Calculated properties

compound  symmetry  case  theory  remark  result
OH-covered Cu₂O(100) (5.6 bridging OH per nm²), a model for native Cu oxide  -  reaction [C5H7O2]* + Ru(tmm)(CO)3 → [C5H7O2]Ru(tmm)(CO)2* + CO (Ru(tmm)(CO)3 = tricarbonyl(trimethylenemethane)ruthenium) at a full inhibitor layer of acetylacetone (enol) (bound by Hacac + OH* → C5H7O2* + H2O; 2.8 per nm²), simulation cell cross-section 1.43 nm²  HSE06-D3(BJ)//r²SCAN+rVV10  not checked against measurements; the separated products may be too high  reaction energy (from the separated reactants to the separated products) 1.18 eV
zinc blende AsIn  #216  Li interstitial defect (Liᵢ), charge state +1, free-carrier scattering neglected  PBEsol (partly with r²SCAN force constants) + T-matrix and Boltzmann transport  the same calculation in r2SCAN missed its lab check on dopants that give free carriers; the defect's scattering is probably a little low; the host's gap nearly or wholly closes in this functional  lattice thermal conductivity at 300 K (1e17 defects/cm³) 20.8 W/(m K); lattice thermal conductivity at 300 K (1e18 defects/cm³) 20.7 W/(m K); lattice thermal conductivity at 300 K (1e19 defects/cm³) 20.2 W/(m K); lattice thermal conductivity at 300 K (1e20 defects/cm³) 16.8 W/(m K); lattice thermal conductivity at 300 K (1e21 defects/cm³) 10.3 W/(m K)
HCl adsorbed on a bare TaC(100) slab  -  coverage 0.78 per nm², reacted: split into Cl (on Ta) and H (on Ta), 1 Cl-H bond opened  r²SCAN+rVV10  this method missed its lab check; other products may be lower  reactive adsorption energy from the gas (negative if exothermic) -1.84 eV
reaction 8 Al3Sc(s) + Sc(MeCp)3(g) → 6 Al4C3(s) + 9 ScH2(s) + 3/2 H2(g)  -  -  optB88-vdW//rev-vdW-DF2  this method missed its lab check, putting depositions too far uphill  electronic reaction energy -13.68 eV; reaction free energy with each gas at 1 bar (200 °C) -14.34 eV; reaction free energy with each gas at 1 bar (300 °C) -13.97 eV; reaction free energy with each gas at 1 bar (400 °C) -13.62 eV
a-Al₂O₃/a-Si₃N₄ interface with a nearby nitrogen vacancy  -  at a depth of 0.2 Å in amorphous Si₃N₄ from interface 2, with 2 Al and 2 Si nearest neighbors  HSE06 hybrid DFT  one site in one model; this method missed its lab check  effective correlation energy U (charge 0) 0.57 eV
a free-standing (01-12) film of 8 cation layers cut from α (corundum, R-3c) Al2O3  -  indexed on a 4.8 × 4.8 × 13.0 Å cell, with 1 × (O replaced by NH) on each face per 24 Å² cell  r²SCAN on r²SCAN+rVV10 geometries  not checked against measurements  surface energy (mean of both faces, relative to the crystal and free NH3 and H2O at 0 K) 2.8 J/m²; energy relative to the bulk α (corundum, R-3c) phase and free NH3 and H2O at 0 K 525.0 meV per cation; energy change from the bare film (per O replaced by NH, taking up NH3 and giving off H2O, negative if favorable) 1.236 eV
reaction NiO(Cp)* → Ni(Cp)* + O* on Ni(111)  -  -  r²SCAN+rVV10//rev-vdW-DF2  the same calculation in rev-vdW-DF2 missed its lab check  activation barrier from the adsorbed reactant 0.21 eV
wurtzite AlN  P63mc  S on N's site, in its lowest form at each charge  HSE06 hybrid DFT  not checked against measurements  transition level above the valence band top at a hydrostatic volume change of -1.5% (+1/0) 5.330 eV; transition level above the valence band top at a hydrostatic volume change of +1.5% (+1/0) 5.236 eV; transition level above the valence band top at -2% biaxial strain in the (001) plane (+1/0) 5.445 eV; transition level above the valence band top at +2% biaxial strain in the (001) plane (+1/0) 5.084 eV; transition level above the valence band top at -1% strain under uniaxial stress along [100] in the most favourable orientation (+1/0) 5.310 eV; transition level above the valence band top at +1% strain under uniaxial stress along [100] in the most favourable orientation (+1/0) 5.244 eV
uncovered (111) face of rhodium  -  Al atom (bonded to 2 Cl and C, and to 3 Rh of the surface) of intact adsorbed AlMeCl2, surface coverage 1.01 nm⁻²  PBEsol ΔSCF on r²SCAN+rVV10 geometries  not checked against measurements  core-level Al 2p3/2 binding-energy shift (relative to Al bonded to C and 2 Cl in gaseous AlMeCl2, after adding the adsorbate-free surface's work function) -2.81 eV
Mo(110), with half a layer of O in threefold hollows (2×1)  -  O atom (in CH3O3S; bonded to S, and to 2 Mo of the surface) of reacted MeSO3H (split into CH3O3S (on Mo) and H (on O)), coverage 0.89 per nm²  PBEsol ΔSCF on r²SCAN+rVV10 geometries  not checked against measurements; other products may be lower  core-level O 1s binding-energy shift (relative to O bonded to S in gaseous MeSO3H, after adding the adsorbate-free surface's work function) -0.70 eV
monoclinic O₂Zr  -  Hf incorporated on the Zr sublattice (HfZr), ground-state configuration in each charge state  DD-r²SCAN  not checked against measurements  lowest principal value of the elastic dipole (positive if it expands the crystal) (charge 0) -1.1 eV; middle principal value of the elastic dipole (positive if it expands the crystal) (charge 0) -0.9 eV; highest principal value of the elastic dipole (positive if it expands the crystal) (charge 0) -0.6 eV
fragmentation pathway [CdCl₂]⁺ → CdCl + [Cl]⁺ (gas phase)  -  -  ωB97M-V//ωB97X-D3(BJ)  not checked against measurements  dissociation energy at 0 K 5.60 eV
amorphous Ta2O5 with 4.7 OH per nm²  -  reaction [C2H5O]* + MoCl5 → Cl* + [C2H5O]MoCl4 at a full inhibitor layer of ethanol (bound by EtOH + OH* → C2H5O* + H2O; 4.7 per nm²), less one molecule per cell,, 1.27 nm² cell  r²SCAN+rVV10  not checked against measurements; one patch of a glass that a learned potential made; the separated products may be too high; the slab has a lower form  reaction energy (from the separated reactants to the separated products) -0.34 eV
dissociative ionization of gaseous TiCl₃(OAc) by electron impact to give TiCl₃, rearranged OAc⁺ and 2 outgoing electrons  -  -  PBE0-D3(BJ)//ωB97X-D3(BJ)  not checked against measurements  thermochemical threshold energy at 0 K 11.73 eV
N on O's site in a stack of monoclinic ZrO2(010) between TiN(001) electrodes with 5.5 more O per nm²  -  0.7 Å from the electrode's outer plane at interface 1, at a site bonded to 1 Ti + 2 Zr, 9.2×10¹³ per cm²  LAK  one site in one model; the defect moves or rebonds away from this site; includes another atom's leaving its site; includes a wider rearrangement of the stack; not checked against measurements  formation energy at the electrode's Fermi level (against N2 molecules and O2 molecules) 3.61 eV
Br/Si(100)-(2×1) (atomic adsorption, each dimer precovered with one OH and one H, all OH on one side of the row)  -  coverage of 0.85 nm⁻²  r²SCAN+rVV10  a self-trapped state could be lower; the gap nearly closes, so it's sensitive to the cell and method  shortest hydrogen bond (O-H···Br, from the surface's H to the acceptor) 2.26 Å